First-principles data

[learned potential, on a structure that it relaxed and DFT didn't] RhAs [Pnma], (011) surface: O adsorption energy from a machine-learned potential (geometry optimized with that potential, not DFT) = 1.66 eV, ML-potential ΔE_ads(OH) on the ML-relaxed, not DFT-relaxed, structure = 0.47 eV, O adsorption energy minus OH adsorption energy from a machine-learned potential (geometry optimised with that potential, not DFT) = 1.19 eV
[learned potential, on a structure that it relaxed and DFT didn't] ordered ScAs0.5P0.5(10-14) [R-3m, rhombohedral], slab: large: O adsorption energy from a machine-learned potential (geometry optimized with that potential, not DFT) = 0.10 eV
[learned potential, on a structure that it relaxed and DFT didn't] YCu4Au(111) [F-43m, cubic]: O adsorption energy from a machine-learned potential (geometry optimized with that potential, not DFT) = -0.72 eV, ML-potential ΔE_ads(CO) on the ML-relaxed, not DFT-relaxed, structure = -0.94 eV, O adsorption energy minus CO adsorption energy from a machine-learned potential (geometry optimised with that potential, not DFT) = 0.22 eV
[learned potential, on a structure that it relaxed and DFT didn't] Fe5Pt4 [C2/m], (001) surface, slab: large: O adsorption energy from a machine-learned potential (geometry optimized with that potential, not DFT) = 1.18 eV